Calculated properties

* gaseous BCl2(O2CH), name: dichloro(formato)borane: binary-encounter-Bethe (BEB) theory on G0W0 levels//ωB97X-D3(BJ) (remark: this method missed its lab check) total electron ionization (EI) cross-section maximum 12.7 Å²
* gaseous benzotriazole: binary-encounter-Bethe (BEB) theory on G0W0 levels//ωB97X-D3(BJ) (remark: this method missed its lab check) total electron ionization (EI) cross-section maximum 18.5 Å²
* gaseous MoO3, name: molybdenum trioxide: binary-encounter-Bethe (BEB) theory on G0W0 levels//ωB97X-D3(BJ) (remark: not checked against measurements) total electron ionization (EI) cross-section maximum 9.28 Å², peak position of the electron-impact ionization cross section 92 eV
* gaseous Ga(hfac), name: (hexafluoroacetylacetonato)gallium: binary-encounter-Bethe (BEB) theory on Hartree-Fock orbitals with an ωB97M-V threshold (remark: this method missed its lab check) total electron ionization (EI) cross-section maximum 17.5 Å²
* gaseous Si(OH)2(OMe), name: dihydroxo(methoxo)silicon: binary-encounter-Bethe (BEB) theory on G0W0 levels//ωB97X-D3(BJ) (remark: this method missed its lab check) total electron ionization (EI) cross-section maximum 11.6 Å²
* gaseous SnMe3Br, name: bromotrimethyltin: binary-encounter-Bethe (BEB) theory on Hartree-Fock orbitals with an ωB97M-V threshold (remark: this method missed its lab check) total electron ionization (EI) cross-section maximum 16.9 Å²
* gaseous Sn(GeH3)Cl3, name: trichloro(germyl)tin: binary-encounter-Bethe (BEB) theory on G0W0 levels//ωB97X-D3(BJ) (remark: this method missed its lab check) total electron ionization (EI) cross-section maximum 18.6 Å²
* gaseous Se(CF3)Cl, name: chloro(trifluoromethyl)selenium: binary-encounter-Bethe (BEB) theory on Hartree-Fock orbitals with an ωB97M-V threshold (remark: this method missed its lab check) total electron ionization (EI) cross-section maximum 10.3 Å²
* gaseous Pt(PF3)2, name: bis(trifluorophosphine)platinum: binary-encounter-Bethe (BEB) theory on G0W0 levels//ωB97X-D3(BJ) (remark: not checked against measurements) total electron ionization (EI) cross-section maximum 19.0 Å², peak position of the electron-impact ionization cross section 94 eV
* gaseous BMe2(CH2SiMe3), name: dimethyl(trimethylsilylmethyl)borane: binary-encounter-Bethe (BEB) theory on Hartree-Fock orbitals with an ωB97M-V threshold (remark: this method missed its lab check) total electron ionization (EI) cross-section maximum 22.2 Å²
* gaseous Si(iPr)Cl2, name: dichloro(isopropyl)silicon: binary-encounter-Bethe (BEB) theory on Hartree-Fock orbitals with an ωB97M-V threshold (remark: this method missed its lab check) total electron ionization (EI) cross-section maximum 16.9 Å²
* gaseous VBr, name: vanadium monobromide: binary-encounter-Bethe (BEB) theory on G0W0 levels//ωB97X-D3(BJ) (remark: not checked against measurements) total electron ionization (EI) cross-section maximum 9.44 Å², peak position of the electron-impact ionization cross section 64 eV